Computed values

Crystal & Symmetry & System & expt. & Functional & Result \\
\hline
cubic Mn3Co20B6 & Fm-3m & - & - & GGA-PBE & lattice constant a 10.44 Å \\
hexagonal Ti3Co3Ge2Si & P-6 & +2.4% uniaxial strain along [1-100] & - & r²SCAN & lattice constant a 6.159 Å; lattice constant c 3.717 Å; density 6.814 g/cm³; mean distance to the nearest neighbour 2.411 Å; shortest distance from Si to its first shell of neighbours 2.299 Å; longest distance from Si to its first shell of neighbours 2.578 Å \\
monoclinic Ge3Si2C3 & Pm & +2.4% biaxial strain in the (100) plane & - & GGA-PBEsol & lattice constant a 4.735 Å; lattice constant b 3.430 Å; lattice constant c 6.955 Å; density 4.558 g/cm³; mean distance to the nearest neighbour 1.870 Å; shortest distance from C to its first shell of neighbours 1.554 Å \\
rhombohedral RbBe2BO3F2 & R32 & -1.2% biaxial strain in the (0001) plane & unstrained RbBe2BO3F2 (R32): a = 4.434, c = 19.758 Å (single crystal, X-ray diffraction) & GGA-PBEsol & lattice constant a 4.395 Å; lattice constant c 20.10 Å; density 2.968 g/cm³; mean distance to the nearest neighbour 1.606 Å; shortest distance from F to its first shell of neighbours 1.538 Å; longest distance from F to its first shell of neighbours 1.538 Å \\
tetragonal MgAlCH & P4/mmm & - & - & GGA-PBEsol & lattice constant a 3.022 Å; lattice constant c 4.325 Å; density 2.704 g/cm³; mean distance to the nearest neighbour 2.137 Å; shortest distance from Al to its first shell of neighbours 2.137 Å; longest distance from Al to its first shell of neighbours 2.162 Å \\
trigonal ordered AlAs0.5Sb0.5 & P3m1 & +3% uniaxial strain along [1-100] & - & GGA-PBE & lattice constant a 4.305 Å; lattice constant c 6.921 Å; density 3.821 g/cm³; mean distance to the nearest neighbour 2.550 Å; shortest distance from Al to its first shell of neighbours 2.498 Å; longest distance from Al to its first shell of neighbours 2.699 Å \\
orthorhombic TiTaAl4 & F222 & - & - & GGA-PBE & lattice constant a 5.145 Å; lattice constant b 8.417 Å; lattice constant c 9.283 Å; density 5.564 g/cm³; mean distance to the nearest neighbour 2.743 Å \\
Ti2MoN3 & I4/mmm & at 8 GPa & - & GGA-PBEsol & lattice constant a 2.972 Å; lattice constant c 12.61 Å; density 6.971 g/cm³; mean distance to the nearest neighbour 2.082 Å; shortest distance from N to its first shell of neighbours 2.076 Å; longest distance from N to its first shell of neighbours 2.143 Å \\
rhombohedral CoPd & R-3m & at 3 GPa & - & GGA-PBEsol & lattice constant a 2.631 Å; lattice constant c 12.65 Å; density 10.87 g/cm³; mean distance to the nearest neighbour 2.599 Å \\
Hg4Zn4S5Se3 & Cm & - & - & GGA-PBEsol & lattice constant a 15.05 Å; lattice constant b 4.022 Å; lattice constant c 14.02 Å; density 6.484 g/cm³; mean distance to the nearest neighbour 2.401 Å; β of the conventional cell 118.1 ° \\
SnSi7 & P21/m & - & - & DFT-LDA & lattice constant a 6.822 Å; lattice constant b 3.861 Å; lattice constant c 13.07 Å; density 3.089 g/cm³; mean distance to the nearest neighbour 2.368 Å; β of the conventional cell 100.0 ° \\
hexagonal WMoSe2Te2 & P-6m2 & -2.4% biaxial strain in the (0001) plane & - & rev-vdW-DF2 & lattice constant a 3.336 Å; lattice constant c 13.71 Å; density 8.708 g/cm³; mean distance to the nearest neighbour 2.629 Å; shortest distance from W to its first shell of neighbours 2.710 Å; longest distance from W to its first shell of neighbours 2.710 Å \\
rhombohedral Ti3V2CN4 & R3m & at 3 GPa & - & GGA-PBEsol & lattice constant a 2.937 Å; lattice constant c 35.96 Å; density 5.814 g/cm³; mean distance to the nearest neighbour 2.065 Å; shortest distance from N to its first shell of neighbours 2.046 Å; longest distance from N to its first shell of neighbours 2.106 Å \\
trigonal WSnTe4 & P3m1 & at 4.5 GPa & - & rev-vdW-DF2 & lattice constant a 3.575 Å; lattice constant c 13.86 Å; density 8.799 g/cm³; mean distance to the nearest neighbour 2.876 Å; shortest distance from Sn to its first shell of neighbours 3.005 Å; longest distance from Sn to its first shell of neighbours 3.020 Å \\
TiMoTe4 & - & 2D sheet & - & GGA-PBEsol & lattice constant a 3.348 Å; lattice constant b 6.290 Å; mean distance to the nearest neighbour 2.725 Å; height between the outermost atoms 3.736 Å \\
trigonal Ta2NbCo9 & P-3m1 & +3% uniaxial strain along [11-20] & - & r²SCAN & lattice constant a 5.097 Å; lattice constant c 6.204 Å; density 11.50 g/cm³; mean distance to the nearest neighbour 2.541 Å; shortest distance from Nb to its first shell of neighbours 2.541 Å; longest distance from Nb to its first shell of neighbours 2.623 Å \\